Q: What does r2SCAN+rVV10 give for orthorhombic VB (vanadium monoboride) in Pnma?
A: The formation energy per atom is -0.9 eV atom⁻¹.
When VB (Cmcm) is measured, the formation enthalpy is -138.49 kJ/mol (298 K).

Q: What does r²SCAN give for hexagonal Ti6AlGe (titanium aluminum germanide) in P-6m2?
A: The formation energy per atom is -0.4 eV atom⁻¹.

Q: What does r²SCAN give for orthorhombic La2GeAs in Cmcm?
A: The formation energy per atom is -1.4 eV atom⁻¹.

Task: estimate the r²SCAN result for monoclinic Zr-Zn-In compound Zr4Zn2In5 in P2/m.
Answer: formation energy per atom -0.4 eV atom⁻¹

Task: estimate the r²SCAN result for Fe3CoB4 in Pm.
Answer: formation energy per atom -0.2 eV atom⁻¹

Task: estimate the r²SCAN result for tetragonal Ti-Zn compound TiZn in P4/mmm.
Answer: formation energy per atom -0.3 eV atom⁻¹

Q: What does r2SCAN+rVV10 give for La in Im-3m?
A: The formation energy per atom is 0.1 eV atom⁻¹.

Q: What does r²SCAN give for hexagonal Hf5Ge3 (hafnium germanide) in P63/mcm?
A: The formation energy per atom is -0.7 eV atom⁻¹.

Task: estimate the r²SCAN result for orthorhombic HfTaN3 (hafnium tantalum nitride) in Pnma.
Answer: formation energy per atom -1.5 eV atom⁻¹

Task: estimate the r²SCAN result for Rb2SiAs2 in Ibam.
Answer: formation energy per atom -0.6 eV atom⁻¹

Task: estimate the r²SCAN result for tetragonal Hg-Cd compound HgCd2 in I4/mmm.
Answer: formation energy per atom 0.0 eV atom⁻¹

Q: What does r2SCAN+U give for NiTeO4 in P21/c?
A: The formation energy per atom is -1.2 eV atom⁻¹.

Task: estimate the r²SCAN result for orthorhombic Nb-Al compound Nb5Al in Cmmm.
Answer: formation energy per atom -0.1 eV atom⁻¹

Task: estimate the r²SCAN result for monoclinic Nb-Sn compound Nb5Sn in C2/m.
Answer: formation energy per atom -0.1 eV atom⁻¹

Q: What does r²SCAN give for theta-tantalum(III) nitride in P-6m2?
A: The formation energy per atom is -1.3 eV atom⁻¹.
In the lab, TaN (phase not stated) shows a formation enthalpy of -58.2 kcal/mol (298 K).

Task: estimate the r²SCAN result for rhombohedral Sc6SeO12 in R-3.
Answer: formation energy per atom -3.2 eV atom⁻¹

Q: What does r²SCAN give for monoclinic Mn-Fe-Ga compound Mn2Fe3Ga3 in Cm?
A: The formation energy per atom is -0.1 eV atom⁻¹.

Task: estimate the r²SCAN result for ZrNi2Al5 in I4/mmm.
Answer: formation energy per atom -0.6 eV atom⁻¹

Q: What does r²SCAN give for cubic Sc2O (scandium oxide) in Fd-3m?
A: The formation energy per atom is -2.1 eV atom⁻¹.

Q: What does r²SCAN give for orthorhombic Sc6SiS4 in Cmcm?
A: The formation energy per atom is -1.7 eV atom⁻¹.

Q: What does r2SCAN+rVV10 give for rhombohedral Sc3Te4 (scandium telluride) in R3m?
A: The formation energy per atom is -1.4 eV atom⁻¹.

Task: estimate the r²SCAN result for orthorhombic Y3Rh2Si3 (yttrium rhodium silicide) in Cmcm.
Answer: formation energy per atom -1.1 eV atom⁻¹

Q: What does r2SCAN+rVV10 give for SrP3 in C2/m?
A: The formation energy per atom is -0.8 eV atom⁻¹.

Task: estimate the r²SCAN result for forsterite (Mg2SiO4) in Pnma.
Answer: formation energy per atom -3.1 eV atom⁻¹
Experiment gives it a formation enthalpy of -520.4 kcal/mol (forsterite, 298 K).